Simulation summary

Mg₃Cd₂Zn₃O₈ (No. 156), uniaxial [11̄00] strain of +3% by r2SCAN -> theoretical Eg (direct) 1.039 eV
ZnH₂O₂, two-dimensional structure by HSE06 -> theoretical Eg (direct) 3.792 eV
MgAl₂H₈, two-dimensional structure, biaxially strained in plane by +1.5% by WC -> theoretical Eg (direct) 4.559 eV
ordered AlP₀.₅As₀.₅ (No. 160), under 0.5 GPa pressure by WC -> theoretical Eg (direct) 2.039 eV
GeSi₂ (No. 164), -2% equibiaxial strain in (0001) by LDA -> theoretical Eg (direct) 1.592 eV
FeOCl-type TiNBr, (001) biaxial strain, ε∥ = +1.5%, ε⊥ = 0 by HSEsol -> theoretical Eg (direct) 1.398 eV
ordered In₀.₂₅Ga₀.₇₅Se (No. 156) by r2SCAN+D3(BJ) -> theoretical Eg (direct) 0.962 eV
Sb₂STe₂ (No. 8), under 1.5 GPa pressure by rev-vdW-DF2 (remark: doubtful: the gap is so narrow that the bands may be crossed or inverted) -> theoretical Eg (direct) 0.199 eV
beta-Pb₃P₂O₈ (No. 166), +2% equibiaxial strain in (112̄0) by rev-vdW-DF2 -> theoretical Eg (direct) 3.416 eV
InGa₂N₃ (No. 156), +3% equibiaxial strain in (0001) by HSE06@PBE -> theoretical Eg (direct) 1.407 eV
Li₂LaBiS₄ (No. 12), constrained to the Li₂YBiS₄ lattice by PBEsol -> theoretical Eg (direct) 1.972 eV
HfPtSe4 (P2/m) by PBE (remark: doubtful: the gap is so narrow that the bands may be crossed or inverted) -> theoretical Eg (direct) 0.467 eV